{"formula": "ditantalum carbide", "case": "(10-10) surface slab, approx. thickness 8 Å, Nb instead of the outermost Ta", "xc": "PBEsol", "E_vac − EF [eV]": 3.32}
{"formula": "zirconium dodecaboride", "sg": "Fm-3m", "case": "(001) facet, thickness t = 3.7 Å", "xc": "PBEsol", "surface formation energy [J m⁻²]": 3.90}
{"formula": "IrPd3", "sg": "P2_1/m", "case": "(010) facet, thickness t = 7.7 Å", "xc": "LDA", "D(E) averaged from about 0.2 eV below to about 0.2 eV above EF [states/eV per atom]": 1.643}
{"formula": "Ge3Si3N8", "sg": "Cc", "case": "neutral N vacancy (site 4 of 8), 28-atom cell, from the pure elements", "xc": "MACE-MPA-0 (machine-learned potential)", "E_form [eV]": 3.65}
{"formula": "NiPt3Pd2Au2", "sg": "Fmm2", "xc": "MACE-MPA-0 (machine-learned potential)", "E_form [eV per atom]": 0.04}
{"formula": "cubic aluminium arsenide", "case": "(110) facet, thickness t = 8.0 Å", "xc": "r2SCAN", "electron affinity (EA) [eV]": 4.14, "experiment": "AlAs (F-43m): electron affinity = 3.5 eV (300 K)"}
{"formula": "lithium hexafluorotitanate", "sg": "P4_2/mnm", "case": "neutral F-site vacancy (site 1 of 2), supercell size: 36 atoms", "xc": "HSE03", "theoretical largest energy gap near the Fermi level [eV]": 5.393, "theoretical HOMO-LUMO energy gap ΔEHL [eV]": 0.098, "total spin moment per cell [μB]": 1, "largest local spin magnetic moment μ_spin [μB]": 0.645}
{"formula": "InGaS3", "sg": "R3c", "xc": "LDA", "bulk modulus B0 [GPa]": 93}
{"formula": "ordered NbAs0.5P0.5", "sg": "Imm2", "case": "(010) facet, thickness t = 15.3 Å", "xc": "WC", "E_vac − EF [eV]": 4.37}
{"formula": "ScBi2AlO6", "sg": "R3", "case": "neutral Al vacancy, 40-atom cell, from the pure elements", "xc": "r2SCAN", "E_form [eV]": 11.23}
{"formula": "GeSiN2O", "sg": "P21", "case": "(100) surface, 4.8 Å film", "xc": "HSEsol", "VBM depth below vacuum [eV]": 7.84}
{"formula": "titanium monosulphide", "sg": "P-6m2", "xc": "PBEsol", "E_form [eV per atom]": -1.66, "experiment": "TiS (P63/mmc): formation enthalpy = -65 kcal/mol (298 K)"}
{"formula": "BaSr7Zn4S12", "sg": "Pm", "xc": "PBE", "average distance from Sr to its 7 nearest neighbors [angstrom]": 3.096, "average distance from Ba to its 7 nearest neighbors [angstrom]": 3.184}
{"formula": "beta-indium(II) selenide", "case": "2D form, 2-layer", "xc": "PET-OMAD-S+D3(BJ) (machine-learned potential)", "energy of cleavage [J m⁻²]": 0.50}
{"formula": "ZrO2", "sg": "Ccce", "case": "Nb substituting for Zr, under +2% of biaxial strain in the (110) plane, 1 in 8", "xc": "PBEsol", "total spin moment per cell [μB]": 1, "largest local spin magnetic moment μ_spin [μB]": 0.694}
{"formula": "CoFe", "sg": "Cmmm", "case": "(100) facet, thickness t = 5.6 Å", "xc": "PBE", "surface formation energy [J m⁻²]": 2.52}
{"formula": "fcc palladium", "case": "(111) facet, thickness t = 20.5 Å", "xc": "r2SCAN", "D(E) averaged from about 0.2 eV below to about 0.2 eV above EF [states/eV per atom]": 2.060}
{"formula": "ordered AlAs0.5Sb0.5", "sg": "Cm", "xc": "PET-OMat-S (machine-learned potential)", "volume [Å^3/atom]": 26.8}
{"formula": "Ga4AlAs5", "sg": "R3m", "case": "neutral Ga vacancy (site 1 of 4), 40-atom cell, from the pure elements", "xc": "PBE+D3(BJ)", "remark": "doubtful: it includes the strain energy of another functional's geometry", "E_form [eV]": 3.00}
{"formula": "W3MoSe7Te", "sg": "P3m1", "case": "neutral Se vacancy (site 6 of 7), 36-atom cell", "xc": "rev-vdW-DF2", "average outward displacement of the defect's nearest neighbors [angstrom]": -0.006, "largest displacement magnitude among host-lattice atoms [angstrom]": 0.073}
{"formula": "AlBN2", "sg": "R3m", "case": "(11-20) facet, thickness t = 5.7 Å", "xc": "SevenNet-0 (machine-learned potential)", "surface formation energy [J m⁻²]": 0.61}
{"formula": "LaYScAlO6", "sg": "R3", "xc": "PBE", "Debye temperature ΘD from the average sound velocity [K]": 563.7}
{"formula": "calcium dicarbide", "sg": "I4/mmm", "xc": "r2SCAN", "lattice parameter along the a axis [angstrom]": 3.866, "lattice parameter c [angstrom]": 6.393, "experiment": "a = 3.89, c = 6.38 Å (I, tetragonal)"}
{"formula": "ordered Sn0.2Si0.8C", "sg": "P3m1", "case": "As replacing C (site 1 of 5), sublattice concentration 1/20", "xc": "SevenNet-l3i5 (machine-learned potential)", "substitution energy E_sub [eV]": 1.02}